{"formula": "Q³ α-cristobalite SiO2(101) surface (4.9 SiOH nm⁻²)", "case": "band of the Si-O stretch of OH bonded to Si (mixed with the bend of OH bonded to Si; motion of the slab's own bonds; 5 modes per cell) at the reacting site before the step O-SiMe3* + ZrCl4 → O-ZrCl3* + SiMe3Cl (earlier: SiMe3(NMe2) binds at O-H and loses NMe2 as HNMe2), 1.6 nm² cell", "xc": "DFT (PBEsol)", "remark": "not checked against measurements", "integrated IR absorption intensity per cell, polarised along the surface normal [km/mol]": 340}
{"formula": "a-Si3N4 with 4.3 NH2 sites/nm² and 4.3 NH sites/nm²", "case": "band of the scissor of NH2 bonded to Si (2 modes per cell) at the reacting site after the step N-H* + Hf(NMe2)4 → N-Hf(NMe2)3* + HNMe2, 1.2 nm² cell", "xc": "DFT (PBEsol)", "remark": "not checked against measurements; one small patch, and a learned potential made the glass; the product may have lower forms; rough, from few k-points", "IR intensity per cell summed over both in-plane directions [km/mol]": 120}
{"formula": "(NH2 + H)/Si(100)-(2×1) with one pair on every dimer and all pairs oriented alike along the row", "case": "band of the wag of NH2 bonded to Si (4 modes per cell) at the reacting site before the step N-H* + MoO2Cl2 → N-MoO2Cl* + HCl, 1.2 nm² cell", "xc": "r2SCAN+rVV10", "remark": "not checked against measurements", "integrated IR absorption intensity per cell, polarised along the surface normal [km/mol]": 200}
{"formula": "bare (110)-oriented Mo", "case": "band of the C-H stretch of CH3 bonded to three Mo (the 3rd highest in wavenumber of 3 such; one mode per cell) at the reacting site after the step InMe3 → InMe2* + Me*, 1.1 nm² cell", "xc": "rev-vdW-DF2", "remark": "not checked against measurements; the product may have lower forms", "integrated IR absorption intensity per cell, polarised along the surface normal [km/mol]": 0.9}